{"formula": "AlN", "case": "Sb_N defect, charge +3, spin 3/2, about C3v symmetry, nucleus: N with 4 Al at 1.87 to 1.93 Å, 2.93 Å from the atom with the most spin, mean of 3 alike", "xc": "DFT-HSE06", "remark": "the ground state is unsure", "isotropic hyperfine parameter A_iso of ¹⁴N [MHz]": 6.45, "axial part b of the ¹⁴N hyperfine interaction (A∥ = a_iso + 2b) [MHz]": 2.40, "¹⁴N nuclear quadrupole coupling constant [MHz]": -0.49, "ηQ": 0.75, "Voronoi atomic spin population ρ [electrons]": 0.138, "local s-channel spin population (PAW-sphere projection) [electrons]": 0.008}